RPBE on rescaled r2SCAN geometries run on IrAl intermetallic (Pm-3m, no. 221), freestanding 1.05-nm-thick (100)-oriented thin film, 7 atomic layers, symmetric Al termination (remark: not checked against measurements) finished: per-atom excess energy E_exc vs. bulk (0 K, extra atoms vs. Al metal) = 0.243 eV per atom, excess energy per unit nominal surface area at 0 K with metallic aluminum as the reference for surplus atoms = 1.49 J/m^2
DFT-r2SCAN run on molybdenum (Im-3m, no. 229), suspended 1.04 nm diameter [110]-oriented nanowire, 24 atoms per period (remark: not checked against measurements; magnetic here, unlike the bulk, perhaps spuriously) finished: energy per atom relative to the bulk crystal at 0 K = 1.245 eV per atom, surface excess energy based on nominal area at 0 K = 3.30 J/m^2
DFT-r2SCAN run on elemental rhodium (Fm-3m, no. 225), freestanding 1.35-nm-thick (110)-oriented thin film, number of atomic layers N = 10 (remark: not checked against measurements; magnetic here, unlike the bulk, perhaps spuriously) finished: energy per atom relative to the bulk crystal at 0 K = 0.330 eV per atom, surface excess energy based on nominal area at 0 K = 2.59 J/m^2
DFT-r2SCAN run on tantalum monophosphide (I41md, no. 109), suspended 0.65 nm diameter [110]-oriented nanowire, 10 atoms per unit cell, composition Ta5P5 (remark: not checked against measurements; partly reconstructed from the ideal cut) finished: energy per atom relative to the bulk crystal at 0 K = 0.992 eV per atom, surface excess energy based on nominal area at 0 K = 1.65 J/m^2
RPBE on rescaled r2SCAN geometries run on scandium trialuminide (Pm-3m, no. 221), freestanding 4.95-nm-thick (111)-oriented thin film, number of atomic layers N = 21 (remark: not checked against measurements) finished: energy per atom relative to the bulk crystal at 0 K = 0.048 eV per atom, surface excess energy based on nominal area at 0 K = 1.09 J/m^2
RPBE on rescaled PBEsol geometries run on cobalt metal (Fm-3m, no. 225), freestanding 1.4-nm-thick (111)-oriented thin film, number of atomic layers N = 7 (remark: not checked against measurements) finished: energy per atom relative to the bulk crystal at 0 K = 0.181 eV per atom, surface excess energy based on nominal area at 0 K = 1.86 J/m^2
PBEsol on rescaled r2SCAN geometries run on tungsten silicide (I4/mmm, no. 139), suspended 1.06 nm diameter [100]-oriented nanowire, 21 atoms per unit cell, composition W7Si14 (remark: not checked against measurements) finished: energy per atom relative to the bulk crystal at 0 K = 0.875 eV per atom, surface excess energy based on nominal area at 0 K = 2.77 J/m^2
DFT-r2SCAN run on wolfram (Im-3m, no. 229), suspended 0.43 nm diameter [110]-oriented nanowire, 4 atoms per period (remark: not checked against measurements) finished: energy per atom relative to the bulk crystal at 0 K = 3.348 eV per atom, surface excess energy based on nominal area at 0 K = 3.58 J/m^2
PBEsol on rescaled r2SCAN geometries run on titanium monoaluminide (P4/mmm, no. 123), freestanding 0.7-nm-thick (110)-oriented thin film, 5-atomic-layer film, symmetric Al termination, indexed in the four-atom cell setting (remark: not checked against measurements) finished: per-atom excess energy E_exc vs. bulk (0 K, extra atoms vs. Al metal) = 0.405 eV per atom, excess energy per unit nominal surface area at 0 K with metallic aluminum as the reference for surplus atoms = 1.44 J/m^2
RPBE on rescaled r2SCAN geometries run on PtAl intermetallic (P213, no. 198), freestanding 0.84-nm-thick (111)-oriented thin film, 12-atomic-layer slab, asymmetrically terminated, top ending in Pt and truncated 0.87 Å above the next Al layer (remark: not checked against measurements) finished: energy per atom relative to the bulk crystal at 0 K = 0.361 eV per atom, surface excess energy based on nominal area at 0 K = 1.64 J/m^2
RPBE on rescaled r2SCAN geometries run on titanium(III) nitride (Fm-3m, no. 225), suspended 0.59 nm diameter [100]-oriented nanowire, 12 atoms per unit cell, composition Ti6N6 (remark: not checked against measurements) finished: energy per atom relative to the bulk crystal at 0 K = 0.608 eV per atom, surface excess energy based on nominal area at 0 K = 1.47 J/m^2
DFT-r2SCAN run on nickel disilicide (Fm-3m, no. 225), suspended 1.66 nm diameter [110]-oriented nanowire, 63 atoms per unit cell, composition Ni21Si42 (remark: not checked against measurements) finished: energy per atom relative to the bulk crystal at 0 K = 0.293 eV per atom, surface excess energy based on nominal area at 0 K = 1.50 J/m^2